orthorhombic LaYO$_{3}$(100)/chalcopyrite CuAlTe$_{2}$(110) interface; r2SCAN+rVV10; work of separation 1.45 J/m^2; shortest film–substrate distance 1.73 angstrom; interface dipole barrier -1.46 eV